Simulation summary

* Zn₃Sb₂ in C2/m: r2SCAN+SOC (remark: The undoped crystal's own electrons and holes change the coefficient by 10 μV/K or more up to 10²⁰ per cm³ at 300 K, up to 10²⁰ at 600 K and up to 10²⁰ at 900 K, and the second set's often at heavier doping and lower temperature too. Those values, of which some even have their sign reversed, hang on the overlap, and on giving electrons and holes the same relaxation time. r2SCAN can close a real gap. HSE06 gives these bands no gap) undoped conductivity over relaxation time (third, 300 K) 2.0 ×10¹⁸ per Ω m s, undoped conductivity over relaxation time (third, 600 K) 2.5 ×10¹⁸ per Ω m s, undoped conductivity over relaxation time (third, 900 K) 3.6 ×10¹⁸ per Ω m s
* thortveitite-type Mg₂P₂O₇: r²SCAN highest mode slope 7.2 cm-1/GPa, highest mode Gruneisen parameter 0.81, least Gruneisen parameter of modes from 50 cm-1 -2.1, bulk modulus 128 GPa
* kalsilite (KAlSiO₄) in P6₃, valence-band holes: HSE06+SOC Seebeck coefficient at 600 K (doping 1e+18 per cm³) 799 μV/K, Seebeck coefficient at 600 K (doping 1e+19 per cm³) 601 μV/K, Seebeck coefficient at 600 K (doping 1e+20 per cm³) 403 μV/K, Seebeck coefficient at 600 K (doping 1e+21 per cm³) 212 μV/K
* Ge3(PO4)F3 in P1, holes: HSE06+SOC Seebeck coefficient at 900 K (doping 1e+18 per cm³) 773 μV/K, Seebeck coefficient at 900 K (doping 1e+19 per cm³) 575 μV/K, Seebeck coefficient at 900 K (doping 1e+20 per cm³) 378 μV/K, Seebeck coefficient at 900 K (doping 1e+21 per cm³) 187 μV/K
* KLaGeSe4 in P21: r2SCAN and r2SCAN+rVV10 static dielectric constant 10.7
* CaNi2F6 in P-31m: r2SCAN+U magnetic moment 0.44 μB per atom
* MgPSe₂S in C2/m, T/K = 300: r2SCAN+rVV10 cubic forces at classical thermal displacements percent of harmonic 16, four phonon percent of heat carrying phonons scattering 6, tunnelling percent of conductivity 2
* La₄NiO₈ in Cmmm: r2SCAN+U+SOC (remark: The undoped crystal's own electrons and holes change the coefficient by 10 μV/K or more up to 10¹⁹ per cm³ at 900 K, and the second set's often at heavier doping and lower temperature too. Those values hang on the gap, and on giving electrons and holes the same relaxation time. HSE06 gives these bands a gap of 2.18 eV) undoped carriers of each sign (600 K) 2.4e+16 per cm³, undoped carriers of each sign (900 K) 1.5e+18 per cm³